Calculated properties

Task: estimate the DD-PBE0 on HSE06 geometries result for Cu on Zn's site next to Si on Zn's site in wurtzite ZnO (space group P63mc) (charge +2, spin 1/2, about C1 symmetry).
Answer: summed spin population Σρ(Cu) 0.75 electrons, summed spin population Σρ(O) 0.23 electrons, summed spin population Σρ(Si) 0.00 electrons and summed spin population Σρ(Zn) 0.01 electrons